Computed values

HISS run on KTiF2Cl2 in P4/mmm, no. 123, substitutional barium impurity at the potassium site, 1 out of 4 finished: density of states within about 0.4 eV of the Fermi energy = 0.150 states/eV per atom, electron spin polarization in an energy window around EF = 100 %, total spin magnetic moment of the cell = 5 μ_B, maximum site-projected spin moment = 0.962 μ_B
vdW-DF3-opt1 run on CaCu2Ge in P63/mmc finished: density of states within about 0.4 eV of the Fermi energy = 0.370 states/eV per atom
HSE06 run on Ge4SiC in I-4m2 finished: density of states within about 0.4 eV of the Fermi energy = 0.026 states/eV per atom
LDA run on ScNi5Ga7 in C2, no. 5, neutral antisite scandium on the gallium sublattice (next to 5 Ga, 5 Ni and 2 Sc), 26-site supercell finished: density of states within about 0.4 eV of the Fermi energy = 0.527 states/eV per atom
PBEsol run on CaAg3Ga2 in P6/mmm, no. 191, neutral nitrogen at an interstitial site, 36-site supercell finished: density of states within about 0.4 eV of the Fermi energy = 0.365 states/eV per atom
mBEEF run on Nb12Pd3In in Pmmm, no. 47 finished: density of states within about 0.4 eV of the Fermi energy = 1.049 states/eV per atom
r2SCAN run on MnPdNi4 in F-43m, neutral N interstitial, 24-atom cell finished: density of states within about 0.4 eV of the Fermi energy = 0.981 states/eV per atom, electron spin polarization in an energy window around EF = -53.43 %, maximum site-projected spin moment = 4.069 μ_B
r²SCAN+rVV10 run on TaFe4Zn in F-43m, no. 216, neutral missing zinc atom, 24-site supercell finished: density of states within about 0.4 eV of the Fermi energy = 0.709 states/eV per atom, electron spin polarization in an energy window around EF = -16.96 %, total spin magnetic moment of the cell = 27.4 μ_B, maximum site-projected spin moment = 2.188 μ_B
r²SCAN+rVV10+SOC run on LaNi4Si in Cmmm, no. 65, substitutional zirconium impurity at the lanthanum site, 1 out of 6 finished: density of states within about 0.4 eV of the Fermi energy = 0.614 states/eV per atom
rev-vdW-DF2 run on Hf2TiNbSi8 in C222 finished: density of states within about 0.4 eV of the Fermi energy = 0.273 states/eV per atom
HSE06+D3(BJ) run on Pt4S2Se3Te3 in Pm, no. 6, substitutional iodine impurity at the tellurium site (site 2 of 3), with 16.7% iodine (remark: doubtful: it relaxed to a cell whose proportions differ from the given one's by over 8%) finished: density of states within about 0.4 eV of the Fermi energy = 0.244 states/eV per atom
optB86b-vdW run on FeMn2Pd2Ni3 in P2/m, no. 10 (remark: not the ground state) finished: density of states within about 0.4 eV of the Fermi energy = 0.942 states/eV per atom, electron spin polarization in an energy window around EF = -44.84 %, maximum site-projected spin moment = 3.563 μ_B
OFR2 run on C15 NbCr2 in Fd-3m, Bi substituting for Cr, 1 in 16 finished: density of states within about 0.4 eV of the Fermi energy = 0.972 states/eV per atom
rVV10 run on Zr3NbS8 in R-3m, no. 166, neutral missing sulfur atom (next to 1 Nb and 2 Zr), 24-site supercell (remark: doubtful: the cell, or its vacuum, may be too small for this result) finished: density of states within about 0.4 eV of the Fermi energy = 0.441 states/eV per atom
HSE06 run on Ba2GaAl4Si3 in P-4m2, no. 115 (remark: doubtful) finished: density of states within about 0.4 eV of the Fermi energy = 0.269 states/eV per atom
HSE03 run on AuSnBi2 in P4/nmm, no. 129 finished: density of states within about 0.4 eV of the Fermi energy = 0.500 states/eV per atom